First-principles data

Task: estimate the RPBE//rev-vdW-DF2 result for the reaction Rh(cyclo[CCH2CH2CHCHCH2CH2CH])(acac)* → Rh(acac)* + cyclo[CCH2CH2CHCHCH2CH2CH]* on Rh(100) (acac: acetylacetonate) (remark: a much lower path may exist; DFT didn't follow the whole path).
Answer: activation barrier relative to the adsorbed reactant 1.62 eV

Q: What does r2SCAN+rVV10//rev-vdW-DF2 give for the reaction Al(N(CH3)2)2(iPr-amd)* → Al(N(CH3)2)2* + iPr-amd* on Al-terminated NiAl(100) (iPr-amd: N,N'-diisopropylacetamidinate) (remark: the same calculation in rev-vdW-DF2 missed its lab check)?
A: The activation barrier relative to the adsorbed reactant is 0.84 eV and the apparent activation energy relative to the gas-phase reactant is -2.44 eV.

Task: estimate the optB88-vdW//rev-vdW-DF2 result for HCOOH(ads) → CHOH(ads) + O(ads) on Ru(0001) at a Cl precoverage of 5.9 nm⁻² (lateral cell area: 1.02 nm²) (remark: the same calculation in rev-vdW-DF2 missed its lab check on clean surfaces' barriers).
Answer: activation barrier relative to the adsorbed reactant 1.12 eV and ΔE_TS relative to the clean surface (gas-phase reference for both) 0.41 eV

Q: What does rev-vdW-DF2 give for the decomposition of surface-bound N$_2$H$_4$ to surface-bound NH$_2$NH and H on Ir(111) with 2.9 coadsorbed PF$_3$ per nm² (surface cell area 1.03 nm²) (remark: this method missed its lab check on clean surfaces' barriers)?
A: The activation barrier relative to the adsorbed reactant is 0.79 eV, the activation energy of the reverse reaction from the separately adsorbed products is 0.99 eV and the ΔE_TS relative to the clean surface (gas-phase reference for both) is 0.03 eV.

Task: estimate the optB88-vdW//rev-vdW-DF2 result for CH3OH(ads) → CH3O(ads) + H(ads) on acetylacetonate-covered Mo(110) (2.3 ligands/nm²) (1.75 nm² cell, acac: acetylacetonate) (remark: the same calculation in rev-vdW-DF2 missed its lab check on clean surfaces' barriers; the layer has a lower arrangement that the search missed; the barrier may be too high, as the path starts above the reactants' lowest state).
Answer: activation barrier relative to the adsorbed reactant 0.62 eV and activation energy of the reverse reaction from the separately adsorbed products 1.79 eV

Q: What does RPBE//rev-vdW-DF2 give for the reaction Ru(Me-amd)2(CO)2* → Ru(Me-amd)(CO)2* + Me-amd* on Al-terminated RuAl(100) precovered with 1.9 CH3CH(CH2)CH3 per nm² (1.61 nm² cell, Me-amd: N,N'-dimethylacetamidinate) (remark: the barrier may be far too high, as the path may not begin at the reactant's lowest pose; DFT didn't follow the whole path; the reactant is unbound in this method, so this means little)?
A: The activation barrier relative to the adsorbed reactant is 0.83 eV.